Calculated properties

strontium metasilicate (SrSiO3) (Pm-3m) / DFT-r2SCAN / E_f: -2.99 eV per atom; vs lab value: SrSiO3 (C2/c): formation enthalpy = -1633.9 kJ/mol (298 K)
Ba4Ti3O10 (Fmm2) / DFT-r2SCAN / E_f: -3.35 eV per atom
CrCoP (Pnma) / DFT-r2SCAN / E_f: -0.56 eV per atom
wakefieldite (yttrium orthovanadate) / DFT-r2SCAN / E_f: -3.29 eV per atom
Nb2IrS6 (niobium iridium sulfide) (C2/m) / r²SCAN+rVV10 / E_f: -0.92 eV per atom
Ag2SnSeS2 (Cmc21) / r²SCAN+rVV10 / E_f: -0.28 eV per atom
LaRhGe2 (lanthanum rhodium germanide) (Cmcm) / DFT-r2SCAN / E_f: -0.93 eV per atom
Ni0.5Mg0.5Ta2O6 (P42/mnm), disordered solid solution / r²SCAN+U / E_f: -3.01 eV per atom
Zr2Si0.5Ir0.5 (I4/mcm), disordered solid solution / DFT-r2SCAN / E_f: -0.73 eV per atom
Ba6RhPd intermetallic (C2/m) / r²SCAN+rVV10 / E_f: -0.26 eV per atom
Mo1.5Ta0.5B (I4/mcm), disordered solid solution / DFT-r2SCAN (remark: The cell didn't keep the structure that is given, since the atoms of one kind of site moved 0.20 Å together, so its values are those of a distorted form) / E_f: -0.41 eV per atom
WCoP (tungsten cobalt phosphide) (Pnma) / DFT-r2SCAN / E_f: -0.37 eV per atom
Ni0.75Fe2.25P (I-4), random alloy / DFT-r2SCAN / E_f: -0.29 eV per atom
Y0.25Bi0.75F3 (Pnma), disordered solid solution / DFT-r2SCAN / E_f: -3.08 eV per atom
Ta1.5Cr0.5AlC (P63/mmc), disordered solid solution / DFT-r2SCAN / E_f: -0.44 eV per atom
LaCu0.75Al0.25O3 (R-3c), disordered solid solution / DFT-r2SCAN / E_f: -2.59 eV per atom
NbRuSi (Ima2) / DFT-r2SCAN / E_f: -0.71 eV per atom
Cu0.125Ag0.875GaSe2 (I-42d), disordered solid solution / DFT-r2SCAN / E_f: -0.54 eV per atom
Ga1.25Al0.75O3 (C2/m), disordered solid solution / DFT-r2SCAN / E_f: -2.53 eV per atom
YCuOSe (P4/nmm) / DFT-r2SCAN / E_f: -2.18 eV per atom
Mo0.75W0.25Se2 (P63/mmc), random alloy / r²SCAN+rVV10 / E_f: -0.72 eV per atom
Gd0.75Y0.25VO4 (I41/amd), random alloy / DFT-r2SCAN / E_f: -3.26 eV per atom
Mo0.75Cr2.25Ge (Pm-3n), disordered solid solution / DFT-r2SCAN / E_f: 0.02 eV per atom
Pb0.489Ca0.511Se (Fm-3m), random alloy / r²SCAN+rVV10 / E_f: -1.50 eV per atom